Calculated properties

* short-circuited Pt(111)/wurtzite AlN(0001)/Pt(111) capacitor, 8 cation planes thick, fcc Pt strained to fit the film, single domain, with 1/3 F added for each outermost cation at its top interface: RPBE on r2SCAN+rVV10 geometries (remark: not checked against measurements; an electrode reconstructed; an interface reacted) difference in average electron barrier height of the two interfaces (polarization up minus down) -0.12 eV, areal energy difference ΔE/A (polarised up minus polarised down) -0.08 J m⁻²
* zero-bias MIM junction of FE Hf₀.₅Zr₀.₅O₂(001) (Pca2_1) with Mo(110) on both sides, 8 cation planes, ordered alloy film, bcc Mo strained in-plane to the film, monodomain with abrupt interfaces, P from cubic fluorite, top electrode's first atomic layer swapped entirely for Pt: TASK on r2SCAN+rVV10 geometries (remark: not checked against measurements; an electrode reconstructed) difference in average electron barrier height of the two interfaces (polarization up minus down) 0.74 eV